Computed values

Sn₄S₅Te₂Se, sheet, -0.5% equibiaxial in-plane strain
functional: MACE-MPA-0 (machine-learned potential)
E_strained − E_unstrained: 0.494 meV atom⁻¹
mean in-plane 2D stress (positive = tensile): -0.378 N/m

Pt₆PbSb (space group P4/mmm, no. 123), uniaxial [110] strain of +0.75%
functional: RPBE
E_strained − E_unstrained: 0.321 meV atom⁻¹
applied uniaxial stress (σ > 0 for tension): 0.667 GPa

ordered Zr₀.₂₅Ti₀.₇₅O₂ (space group Cm, no. 8), +1.6% (100) biaxial strain
functional: DFT-PBE
E_strained − E_unstrained: 4.704 meV atom⁻¹
direction-averaged in-plane stress σip (positive for tension): 3.570 GPa

TiSiO4 (space group P2), -3% uniaxial strain along [001]
functional: r²SCAN+D3(BJ)
E_strained − E_unstrained: 1.868 meV atom⁻¹
applied uniaxial stress (σ > 0 for tension): -1.255 GPa

alpha-gallium oxide, -1.5% (112̄0) biaxial strain
functional: DFT-PBE
E_strained − E_unstrained: 5.304 meV atom⁻¹
direction-averaged in-plane stress σip (positive for tension): -5.449 GPa

Ni₂AsBr (space group P4̄m2, no. 115), uniaxial [100] strain of +2.4%
functional: MACE-MPA-0 (machine-learned potential)
E_strained − E_unstrained: 1.977 meV atom⁻¹
applied uniaxial stress (σ > 0 for tension): 1.375 GPa

Cs₂PtC₂ (space group P3̄m1, no. 164), +4.5% [0001] uniaxial strain, lateral dimensions fixed
functional: DFT-PBEsol
E_strained − E_unstrained: 43.95 meV atom⁻¹
applied uniaxial stress (σ > 0 for tension): 10.22 GPa

Zn2InAlO5 (space group P63/mmc), +1% biaxial strain in the (0001) plane
functional: WC
E_strained − E_unstrained: 1.787 meV atom⁻¹
direction-averaged in-plane stress σip (positive for tension): 2.506 GPa

orthorhombic TiNiSi (space group Pnma, no. 62), (100) biaxial strain, ε∥ = +3%, ε⊥ = 0
functional: PET-MAD-S 1.6 (machine-learned potential)
E_strained − E_unstrained: 26.02 meV atom⁻¹
direction-averaged in-plane stress σip (positive for tension): 10.12 GPa

ε-Ti2N (space group P42/mnm), -0.5% biaxial strain in the (001) plane
functional: PET-OMat-S (machine-learned potential)
E_strained − E_unstrained: 0.900 meV atom⁻¹
direction-averaged in-plane stress σip (positive for tension): -2.382 GPa

MoSSe, sheet, +2% equibiaxial in-plane strain
functional: DFT-PBEsol
E_strained − E_unstrained: 10.64 meV atom⁻¹
mean in-plane 2D stress (positive = tensile): 2.930 N/m

ordered Ge₀.₁₂₅Si₀.₈₇₅ (space group C2/m, no. 12), +1.5% (010) biaxial strain
functional: Tersoff (force field)
E_strained − E_unstrained: 5.502 meV atom⁻¹
direction-averaged in-plane stress σip (positive for tension): 2.821 GPa

BaPbHf₂O₆ (space group Pmm2, no. 25), uniaxial [001] strain of +0.8%
functional: DFT-PBE
E_strained − E_unstrained: 0.528 meV atom⁻¹
applied uniaxial stress (σ > 0 for tension): 1.433 GPa

orthorhombic tridymite (silica) (space group C222₁, no. 20), +1.5% [100] uniaxial strain, lateral dimensions fixed
functional: non-SCC DFTB (tight binding)
E_strained − E_unstrained: 0.596 meV atom⁻¹
applied uniaxial stress (σ > 0 for tension): 0.925 GPa

Li₄PCl (space group R3̄m, no. 166), +1% (0001) biaxial strain
functional: DFT-PBEsol
E_strained − E_unstrained: 0.692 meV atom⁻¹
direction-averaged in-plane stress σip (positive for tension): 0.746 GPa

karrooite (MgTi2O5) (space group Cmcm), +2% biaxial strain in the (100) plane, other dimensions held
functional: rigid-ion Morse (force field)
E_strained − E_unstrained: 8.517 meV atom⁻¹
direction-averaged in-plane stress σip (positive for tension): 5.548 GPa

CdZn₃Se₃Te (space group Cm, no. 8), uniaxial [010] strain of -3.6%
functional: Stillinger-Weber (force field)
E_strained − E_unstrained: 9.548 meV atom⁻¹
applied uniaxial stress (σ > 0 for tension): -3.246 GPa

VNbS₄ (space group Cmmm, no. 65), (001) biaxial strain, ε∥ = +3%, ε⊥ = 0
functional: MACE-MPA-0 (machine-learned potential)
E_strained − E_unstrained: 18.38 meV atom⁻¹
direction-averaged in-plane stress σip (positive for tension): 4.786 GPa

wurtzite gallium arsenide (space group P6₃mc, no. 186), (0001) biaxial strain, ε∥ = +2.4%, ε⊥ = 0
functional: DFT-PBE
E_strained − E_unstrained: 12.35 meV atom⁻¹
direction-averaged in-plane stress σip (positive for tension): 3.262 GPa

Sr₂TiSnO₆ (space group Fm3̄m, no. 225), +1% (001) biaxial strain
functional: PET-MAD-S 1.6 (machine-learned potential)
E_strained − E_unstrained: 2.730 meV atom⁻¹
direction-averaged in-plane stress σip (positive for tension): 3.412 GPa

HgZn₂SeTe₂ (space group P3m1, no. 156), -1.2% (0001) biaxial strain
functional: Stillinger-Weber (force field)
E_strained − E_unstrained: 2.192 meV atom⁻¹
direction-averaged in-plane stress σip (positive for tension): -1.089 GPa

RbFe₂S₃ (space group Cmcm, no. 63), uniaxial [100] strain of +0.8%
functional: MACE-MPA-0 (machine-learned potential)
E_strained − E_unstrained: 0.191 meV atom⁻¹
applied uniaxial stress (σ > 0 for tension): 0.344 GPa

ordered CdS₀.₅Se₀.₅ (space group P4̄m2, no. 115), (001) biaxial strain, ε∥ = -3.6%, ε⊥ = 0
functional: PET-OMAD-S (machine-learned potential)
E_strained − E_unstrained: 27.17 meV atom⁻¹
direction-averaged in-plane stress σip (positive for tension): -4.970 GPa

paraelectric lithium niobate, -2% (112̄0) biaxial strain
functional: DFT-PBE
E_strained − E_unstrained: 9.314 meV atom⁻¹
direction-averaged in-plane stress σip (positive for tension): -6.683 GPa